{"formula": "CsBa2Bi2O7", "sg": "I4/mmm", "xc": "PBEsol", "E_form [eV per atom]": -1.77}
{"formula": "BiSb₃I₂", "sg": "C2/m, No. 12", "xc": "r²SCAN+rVV10", "E_form [eV per atom]": -0.19}
{"formula": "CaB2C2", "sg": "I4/mcm", "xc": "r²SCAN", "E_form [eV per atom]": -0.43}
{"formula": "CsKHfO₃", "sg": "Pnma, No. 62", "xc": "r²SCAN", "E_form [eV per atom]": -2.71}
{"formula": "Rb4Bi4O11F", "sg": "P4/mmm", "xc": "r²SCAN+rVV10", "E_form [eV per atom]": -1.42}
{"formula": "Mg₂Ni₉Zn₂Ga₆", "sg": "R3̄m, No. 166", "xc": "r²SCAN", "E_form [eV per atom]": -0.35}
{"formula": "CuBe₄CoO₆", "sg": "P3̄m1, No. 164", "xc": "r²SCAN+U", "E_form [eV per atom]": -2.37}
{"formula": "TiOs2Zn", "sg": "Fm-3m", "xc": "r²SCAN", "E_form [eV per atom]": -0.16}